Computed values

According to r2SCAN+rVV10, YMg₃AsP₂ (space group #62) has a formation energy per atom of -1.03 eV atom⁻¹.

According to HSE06, B₃C₁₀N₃ (space group #8) has a calculated E_g (direct) of 0.73 eV.

At the diffusion Monte Carlo on cohesion (with LDA's fixed nodes) level, antiferroelectric potassium cyanide shows a cohesive energy E_coh from diffusion quantum Monte Carlo of 4.85 eV atom⁻¹.

At the r2SCAN+rVV10 level, CaSn2As2 (space group R-3m) shows a net spin moment of 0.00 μB per atom.